At the DFT (PBEsol) level, Pb4FeRuTa2O12 in I4/mmm (-3% uniaxial strain along [100]) shows a DOS near E_F (about ±0.4 eV) of 0.181 states/eV per atom, a near-E_F spin polarization of -58.30 %, a largest single-site spin moment (m_max) of 3.471 Bohr magnetons, a strain energy per atom of 7.216 meV per atom and a σ (uniaxial, tension positive) of -6.106 GPa.

At the DFT (PBEsol) level, GeSi2O6 in C2 (-4.5% biaxial strain in the (001) plane) shows a conduction-band effective mass of 0.51 m₀.

At the DFT (PBEsol) level, SnHfO4 in R-3m (at 15 GPa) shows a calculated min. direct gap of 2.969 eV.

According to HSE06@PBE, AlInGa2As4 in P-4m2 (-2.25% uniaxial strain along [110], other dimensions held) has a calculated electronic band gap of 1.17 eV.